DFT results

VAu3 in I4/mmm by r2SCAN → a 4.124 Å, c lattice constant 7.941 Å